DFT results

We ran RPBE on rescaled r2SCAN geometries on a freestanding (110) thin film (t = 1.12 nm) of W [Im-3m, #229] (5 atomic layers, 300 K, current along [001]) (remark: not checked against measurements) and found that its ballistic conductance per width is 17.5 G₀/nm, its ballistic conductance per cross-sectional area is 1.20 ×10¹⁵ S/m², its ratio to the bulk's ballistic conductance per area is 1.33 and its ratio to the bulk's conductivity (at the same constant relaxation time) is 1.07. We ran CCSD(T)//ωB97X-D3(BJ) on the gas-phase dissociative electron attachment e⁻ + SiMeCl → SiMe + Cl⁻ (remark: not checked against measurements) and found that its thermochemical threshold energy at 0 K is 0.98 eV. We ran optB88-vdW//rev-vdW-DF2 on the reaction SiH4* → SiH3* + H* on Mo(110) precovered with 6.2 Br per nm² (1.12 nm² cell) (remark: not checked against measurements; an adsorbed state may be short-lived; it may split as it lands) and found that its reaction energy (each species adsorbed separately) is -0.80 eV. When an O atom (bonded to 3 Ga; 3.28 Å from the defect) at interstitial H (charge -1; as H on metal; nearest metals Zn at 1.8 Å, In at 1.9 Å, Zn at 2.8 Å, Ga at 3.0 Å and Zn at 3.2 Å) in a-InGaZnO (In:Ga:Zn = 1:2:1) is calculated with LAK on r2SCAN geometries (remark: such values missed their lab check; a learned potential made the glass; usually not the lowest form at this charge; includes a lasting rearrangement of the glass), the quadrupole coupling C_Q of ¹⁷O is 4.88 MHz.